Calculations on intermetallic Hg2InBi5 in Cm with r2SCAN+rVV10 yield an atomic volume of 30.1 Å^3/atom.